First-principles data

Within transition-state theory on rev-vdW-DF2//r2SCAN+rVV10, the etch step (*O)3SiF + HF(g) + H2O(g) → (*O)2SiF2 + *OH + H2O(g) (HF breaking the Si-O back bond, with H2O as the proton's relay) on α-cristobalite SiO2(101) with 4.9 NH2 per nm² (simulation box with 1.63 nm² in-plane area) (remark: r2SCAN+rVV10 missed its lab check on barriers; a proton is already shared or passed in the adsorbed state; other bonds change too; the surface is metastable, as it has a lower form) is found to have a log10 k (k in s⁻¹, reaction from the adsorbed state, 25 °C) of -9.9, a log10 k (k in s⁻¹, reaction from the adsorbed state, 250 °C) of -0.4 and a log10 k (k in s⁻¹, reaction from the adsorbed state, 600 °C) of 4.7.
Within transition-state theory on ωB97M-V//r2SCAN+rVV10, the etch step (*N)SiF3 + HF(g) + HF(g) → *NH + HF(g) + SiF4(g) (HF breaking the last Si-N back bond, with a second HF as the proton's relay; once the site has reacted with 2 HF) on amorphous Si3N4 with 4.3 NH2 and 4.3 NH per nm² (bonded neighbors of one Si in the initial state: F (1.58 Å), F (1.58 Å), F (1.58 Å), N (1.67 Å), lateral cell area 1.16 nm²) (remark: r2SCAN+rVV10 missed its lab check on barriers; a higher saddle may lie on the way; its edge-sharing tetrahedra may be unusually reactive; one patch of a glass that a learned potential made; one site of one small amorphous model; the products lie above the transition state; the surface is metastable, as it has a lower form) is found to have a log10 of the surface reaction rate constant in s⁻¹ at 25 °C, from the adsorbed state of -11.5, a log10 of the surface reaction rate constant in s⁻¹ at 250 °C, from the adsorbed state of -1.5 and a log10 of the surface reaction rate constant in s⁻¹ at 600 °C, from the adsorbed state of 3.8.
Within transition-state theory on rev-vdW-DF2//r2SCAN+rVV10, the reaction SiCl3* → SiCl2* + Cl* (decomposition of an adsorbed fragment; the group's Cl moves to a surface Si atom that is two bonds from its site, and its Si atom bonds to a surface Si atom that is bonded to its site) at two neighbouring rebonded atoms at a step's foot (Si-SiCl3 and Si-Cl) on otherwise clean Si(001)-2×1 with rebonded SB steps (4.73 nm² cell) (remark: r2SCAN+rVV10 missed its lab check on barriers; a bare dimer is flat rather than buckled in some state; its electronic state is in doubt; the steps were kept buckled, though a level form with spins is lower in some methods) is found to have a common logarithm of the reaction rate constant over the barrier (s⁻¹) at T = 400 °C of 8.8, a common logarithm of the reaction rate constant over the barrier (s⁻¹) at T = 600 °C of 9.8, a common logarithm of the reaction rate constant over the barrier (s⁻¹) at T = 800 °C of 10.5 and a common logarithm of the reaction rate constant over the barrier (s⁻¹) at T = 1000 °C of 10.9.